Simulation summary

PBEsol predicts that Cd2AsBr [P3m1] (+0.5% biaxial strain in the (0001) plane) has a volume of 30.7 Å³/atom.
PET-OMat-S (machine-learned potential) gives TiMo2N3 [P6_3/mmc] a shear modulus (Hill average) of 193.1 GPa, a Young's modulus (Hill average) of 480.5 GPa and an energy relative to the P-3m1 order of -0.553 meV/atom.
rev-vdW-DF2 gives PbSi5C3Ge3 [P3m1] a volume of 16.0 Å³/atom.
r²SCAN predicts that CdZnO2 [P1] (remark: doubtful: it includes the strain energy of another functional's geometry) has an energy relative to the P3m1 order of -24.44 meV/atom.
mBJ predicts that TlGaPAs [Pmm2] (-1.5% biaxial strain in the (001) plane) has a theoretical band gap of 0.25 eV.
rSCAN predicts that GeTaCSn [Pmm2] has a density of states within about 0.2 eV of the Fermi level of 0.490 states/eV per atom and a mean Fermi velocity of 4.708 10⁵ m/s.
PBEsol predicts that ordered VSe0.5S0.5 [P-6m2] (remark: not the ground state) has a net moment of 0.94 μB/atom.
PET-OMAD-S (machine-learned potential) gives cubic perovskite BaMoO3 a volume of 13.0 Å³/atom.
PBEsol predicts that ordered Ge0.8125Si0.1875 [P3m1] has a lattice constant a of 3.967 Å, a lattice constant c of 26.03 Å, a density of 4.813 g/cm³ and a mean distance to the nearest neighbour of 2.424 Å.
LDA predicts that MgZnTe2 [P3m1] has a theoretical band gap of 1.27 eV.
MACE-MPA-0 (machine-learned potential) gives CoPd [P-6m2] (+0.75% uniaxial strain along [0001]) (remark: without LO-TO splitting) a top optical phonon of 219 cm-1.
PBEsol predicts that ordered Ge0.25Si0.75O2 [Immm] has an energy of formation of -2.55 eV/atom.
PET-OMat-S (machine-learned potential) gives Fe2Co5 [I4/mmm] (-1.5% biaxial strain in the (001) plane) an energy relative to the unstrained cell of 2.734 meV/atom and a mean in-plane stress, positive in tension of -2.829 GPa.
PBE predicts that L10 NiFe has a lowest optical phonon at the zone centre (negative if imaginary) of 203.6 cm⁻¹.
PBE predicts that TiSiC2 [P6_3mc] (+3% biaxial strain in the (0001) plane, other dimensions held) has an energy relative to the unstrained cell of 26.84 meV/atom and a mean in-plane stress, positive in tension of 11.68 GPa.
PBE predicts that GaPb2BiO6 [Fm-3m] has a volume of 13.9 Å³/atom.